Li$_7$TcO$_6$ [R3, rhombohedral] by r²SCAN => formation energy -1.96 eV atom⁻¹
Ca$_2$Pt$_3$Ga$_4$Si [P$\bar{4}$m2, tetragonal] by r²SCAN => formation energy -0.79 eV atom⁻¹
MnRu$_5$Si$_4$ [P4/mmm, tetragonal] by r²SCAN => formation energy -0.59 eV atom⁻¹
NaPbScF6 [P-31c] by r²SCAN => formation energy -3.41 eV atom⁻¹